Computed values

crystal & system & theory & remark & ¹⁷O A_iso [MHz] & axial component of the ¹⁷O hyperfine tensor, (A∥ − A_iso)/2 [MHz] \\
\hline
ferroelectric orthorhombic HfO2 & Ti_Hf–O_i pair, charge +1, spin 1/2, about C1 symmetry, nucleus: O with 1 Ti at 2.04 Å and 2 Hf at 2.04 to 2.17 Å, 2.43 Å from the atom with the most spin & r2SCAN on HSE06 geometries & this charge is never the stable one; the electron may be partly the host's own; in a test radical the isotropic part was over 25% off the all-electron value & -5.03 & -6.95 \\